Calculated properties

AlInGa₂Sb₄ (space group #111) by PET-OMAD-S (machine-learned potential) -> ΔHf -0.1 eV per atom